compound	symmetry	functional	result	expt.
rubidium cadmium scandium selenide RbCdScSe3	No. 63	GGA-PBEsol	mass density 4.86 g/cm³	-
MgIn2Te4	P-42m	rev-vdW-DF2	mass density 5.10 g/cm³; E_hull (compound itself excluded from the hull) -12 meV atom⁻¹	MgIn2Te4 (β-Cu2HgI4 type, I-42m): density 5.39 g/cm³
Zr-Ti-Ta compound ZrTi2Ta	No. 12	r²SCAN	mass density 8.09 g/cm³; cohesion energy 5.59 eV per atom; DOS at EF 1.488 per eV per atom	-
Cs4HgTeF4	No. 156	rev-vdW-DF2	mass density 5.30 g/cm³; E_hull (compound itself excluded from the hull) 37 meV atom⁻¹	-
MgCdSi2Se6	No. 5	r²SCAN	mass density 4.06 g/cm³; E_hull (compound itself excluded from the hull) 29 meV atom⁻¹; cohesion energy 3.47 eV per atom	-
Li-Pd-Bi compound LiPd5Bi3	No. 193	r2SCAN+rVV10	mass density 11.56 g/cm³; E_hull (compound itself excluded from the hull) 68 meV atom⁻¹; cohesion energy 3.78 eV per atom; DOS at EF 0.39 per eV per atom	-
sodium silver cadmium arsenide NaAgCdAs2	No. 119	r²SCAN	mass density 5.78 g/cm³; cohesion energy 2.35 eV per atom; DOS at EF 0.204 per eV per atom	-
Os2O3Cl2	No. 47	r²SCAN	mass density 5.65 g/cm³; E_hull (compound itself excluded from the hull) 157 meV atom⁻¹; cohesion energy 4.69 eV per atom; DOS at EF 0.21 per eV per atom	-